crystal & space group & theory & remark & highest zone-center phonon [cm⁻¹] \\
\hline
NbS$_2$ICl & P$\bar{1}$ & r2SCAN+rVV10 & without LO-TO splitting & 588 \\